DFT results

Crystal  Symmetry  Theory  Result
orthorhombic TlCeAgS3 (thallium cerium silver sulfide)  Cmcm  r2SCAN+rVV10  avg. Bader vol. (Tl) 28.9 Å³; avg. Bader vol. (Ag) 18.9 Å³; avg. Bader vol. (Ce) 18.3 Å³; avg. Bader vol. (S) 26.9 Å³
orthorhombic Ta5FeRu6 intermetallic  Immm  DFT (r2SCAN)  largest local spin moment inside an integration sphere 2.97 μ_B
monoclinic TaNb2Se4S2  Cm  hybrid DFT (HSE06)  size of the largest magnetic moment inside any niobium atomic sphere 0.57 μ_B; size of the largest magnetic moment inside any tantalum atomic sphere 0.41 μ_B
AgS  Cmcm  DFT (r2SCAN)  S–S nearest-neighbor distance 2.06 Å; NN Ag–S separation 2.41 Å